Calculated properties

Calculations on the O⁻ + NH⁺ ion-pair channel of gas-phase HNO under electron impact with r²SCAN-D4//ωB97X-D3(BJ) (remark: not checked against measurements; a ground state's spin is unsure) yield a 0 K thermochemical limit for the reaction of 17.06 eV.

With PBE0-D3(BJ)//ωB97X-D3(BJ), we obtain for the gas-phase dissociative ionization e⁻ + CH3CO → CH2=C=O + H⁺ + 2 e⁻ (parent molecule: acetyl radical) (remark: not checked against measurements) a 0 K thermochemical limit for the reaction of 15.42 eV.